Al₆Re (space group Cmcm, no. 63), Al-rich by 0.2 at.%
functional: RPBE + dilute-defect thermodynamics
remark: the same calculation in r2SCAN missed its lab check on diffusion in compounds; a lower path may exist; may not be converged with the cell's size
effective Arrhenius activation energy at 300 °C for vacancy-mechanism diffusion along [010] via V_Re, vacancy formation included: 4.00 eV